Computed values

Q: What does r2SCAN+rVV10 give for a shorted metal-ferroelectric-metal structure of Pca2_1 HfO2(001) with Rh(110) as top and bottom electrodes (8 cation planes thick, fcc Rh strained to fit the film, abrupt single-domain model, polarization counted from cubic fluorite, polarized from bottom to top, with one O moved from the film's outermost layer into the electrode at the bottom interface, one per 79 Å², neutral cell) (remark: not checked against measurements)?
A: The Bader electron transfer ΔN (defect → bottom-electrode atoms) is -0.11, the number of electrons accepted from the defect by the atoms of the top electrode itself, from Bader charge analysis is 0.05, the Bader atomic charge of the relocated O is -0.83 e and the distance of the displaced O past the first metallic plane of the electrode is 0.74 Å.

Q: What does r2SCAN+rVV10 give for a shorted metal-ferroelectric-metal structure of Pca2_1 ZrO2(001) with W(110) as top and bottom electrodes (8 cation planes thick, bcc W strained to fit the film, abrupt single-domain model, polarization counted from cubic fluorite, polarized from bottom to top, with one O moved from the film's outermost layer into the electrode at the top interface, one per 80 Å², neutral cell) (remark: not checked against measurements)?
A: The Bader electron transfer ΔN (defect → bottom-electrode atoms) is 0.00, the number of electrons accepted from the defect by the atoms of the top electrode itself, from Bader charge analysis is -0.45, the Bader atomic charge of the relocated O is -1.17 e and the distance of the displaced O past the first metallic plane of the electrode is 1.18 Å.